- monoclinic ZrO₂ (P2₁/c, #14), C_O–Sc_Zr, charge 0, spin 1/2, on the O site with 3 Zr at a mean 2.09 Å, about C1 symmetry, nucleus: Zr with 6 O at 2.11 to 2.29 Å and 1 C at 2.22 Å, 2.22 Å from the atom with the most spin: DD-PBE0 on HSE06 geometries (remark: this charge is never the stable one; the isotropic part lacks core polarization) ⁹¹Zr dipolar hyperfine term T (A∥ = a_iso + 2T) -3.65 MHz
- ordered Hf₀.₅Zr₀.₅O₂ (Pc, #7), Ta_Hf–Y_Zr, polar orthorhombic phase, Hf and Zr in alternate (001) planes, charge +1, spin 1/2, about C1 symmetry, nucleus: Zr with 7 O at 1.98 to 2.32 Å, 3.1 Å from the atom with the most spin: DD-PBE0 on HSE06 geometries (remark: a lower, rearranged state exists; the isotropic part lacks core polarization) ⁹¹Zr dipolar hyperfine term T (A∥ = a_iso + 2T) -0.33 MHz